First-principles data

Formula  Space group  Functional  Result
LaGaAs  I-4m2  PBE+D3  near-Fermi-level density of states (DOS, window half-width ≈ 0.2 eV) 0.290 states/eV per atom
Ba₂HfTiO₆  Fm3̄m  SevenNet-l3i5+D3(BJ) (machine-learned potential)  volume 13.7 Å^3/atom